DFT results

PBEsol + non-self-consistent spin-orbit coupling on rescaled r²SCAN geometries run on Pd2Al3 [P-3m1, #164], substrate-free layer, 1.17 nm thick, parallel to the (10-10) plane, 10 atomic layers, symmetric Al termination finished: density of states at the Fermi level = 0.250 states/(eV atom)
r²SCAN on PBEsol geometries run on ZrN [Fm-3m, #225], randomly distributed substitutional Ru on Zr sites, concentration 6% on the zirconium sublattice, 2.9 per 100 sites overall finished: density of states at the Fermi level = 0.31 states/(eV atom)
PBEsol + non-self-consistent spin-orbit coupling on rescaled r²SCAN geometries run on NbSi2 [P6_222, #180], substrate-free layer, 1.62 nm thick, parallel to the (10-10) plane, atomic layers: 23, termination: Si on both faces, as-cut spacing to next Si layer: 0.66 Å finished: density of states at the Fermi level = 0.532 states/(eV atom)
PBEsol run on HfN [Fm-3m, #225], randomly distributed substitutional F on N sites, concentration 24% on the nitrogen sublattice, 12.0 per 100 sites overall (remark: the lattice partly rebuilt itself on relaxing; a cell changed shape, which a film might not allow) finished: density of states at the Fermi level = 0.31 states/(eV atom)
PBEsol + non-self-consistent spin-orbit coupling on rescaled r²SCAN geometries run on Al3Ir [P63/mmc], free-standing 0.85 nm diameter [2-1-10] nanowire, 16 atoms per repeat, as Al12Ir4 (remark: partly reconstructed from the ideal cut) finished: density of states at the Fermi level = 0.449 states/(eV atom)
RPBE on rescaled r²SCAN geometries run on Os2Al3 [I4/mmm, #139], substrate-free layer, 0.36 nm thick, parallel to the (101) plane, atomic layers: 6, termination: Al on both faces, as-cut spacing to next Al layer: 0.59 Å finished: density of states at the Fermi level = 0.470 states/(eV atom)
LDA on PBEsol geometries run on Ti72Al18C10 in amorphous form, melt-and-quench method (remark: a learned potential made the glass) finished: density of states at the Fermi level = 1.1 states/(eV atom)
r²SCAN on rescaled PBEsol geometries run on Ni [Fm-3m, #225], substrate-free layer, 1.73 nm thick, parallel to the (100) plane, number of atomic layers N = 10 (remark: a lower magnetic state may have been missed) finished: density of states at the Fermi level = 1.24 states/(eV atom)
PBEsol + non-self-consistent spin-orbit coupling on rescaled r²SCAN geometries run on Ru2Al3 [I4/mmm], free-standing 0.36 nm thick (101) film, 6 atomic layers, both faces Al-terminated and cut 0.58 Å above the next Al layer (remark: partly reconstructed from the ideal cut) finished: density of states at the Fermi level = 0.388 states/(eV atom)
LDA on PBEsol geometries run on ScAl [Pm-3m, #221], randomly distributed substitutional Sc on Al sites, defect concentration 12% on the Al sublattice, 6.1 per 100 sites overall, FM starting configuration (remark: relaxed without spin) finished: density of states at the Fermi level = 0.78 states/(eV atom)
LDA on PBEsol geometries run on Ti60N15O25 in amorphous form, melt-and-quench method (remark: a learned potential made the glass) finished: density of states at the Fermi level = 0.66 states/(eV atom)
PBEsol on rescaled r²SCAN geometries run on TaSi2 [P6_222, #180], substrate-free layer, 1.61 nm thick, parallel to the (10-10) plane, atomic layers: 23, termination: Si on both faces, as-cut spacing to next Si layer: 0.66 Å finished: density of states at the Fermi level = 0.448 states/(eV atom)